DFT results

When bismuth diffusing by the vacancy mechanism in cubic nickel monoaluminide in Pm-3m (starting from an Bi_Ni–V_Ni pair, whose minimum-energy arrangement puts Bi on the Al sublattice) is calculated with r2SCAN meta-GGA, the Bader charge of Bi in the lowest-energy configuration is -0.39 e, the Bi magnetic moment in the lowest-energy configuration is 0 μ_B, the defect-induced volume change upon relaxation, lowest-energy state is 15.7 Å3, the nearest bismuth-nickel separation in the lowest-energy state is 2.55 Å and the nearest bismuth-aluminum separation in the lowest-energy state is 2.81 Å. We ran r2SCAN meta-GGA on bismuth diffusing by the vacancy mechanism in hexagonal vanadium nitride in P-6m2 (occupying the N lattice site, associated with a missing N atom) (remark: a structure wasn't relaxed in its final electronic state) and found that its Bader charge of Bi in the lowest-energy configuration is -0.46 e, its Bi magnetic moment in the lowest-energy configuration is 0 μ_B, its defect-induced volume change upon relaxation, lowest-energy state is 24.1 Å3, its nearest bismuth-vanadium separation in the lowest-energy state is 2.35 Å and its nearest bismuth-nitrogen separation in the lowest-energy state is 2.82 Å. When bismuth substituting for silicon in orthorhombic iridium monosilicide in Pnma is calculated with r2SCAN meta-GGA, the q_Bader(Bi) is 0.70 e, the Bi site moment, m(Bi) is 0 μ_B, the V_rel is 13.2 Å3, the closest Bi-Ir contact is 2.63 Å and the closest Bi-Si contact is 2.88 Å.